Simulation summary

BiSbS3, sheet by PBEsol -> electron affinity 5.21 eV
Fe3AlGe (space group Pm-3m, #221) by PBEsol -> total magnetic moment per atom 1.13 μ_B/atom
Ge4N4OS (space group Cm, #8), +2% uniaxial strain along [010], other dimensions held by HSE06@PBE -> calculated Eg (direct) 3.998 eV
Ge3Si5 (space group Pmm2), +1.5% biaxial strain in the (001) plane by Tersoff (force field) -> lowest q = 0 optical phonon frequency ν_opt (minus sign if imaginary) 123.3 cm^-1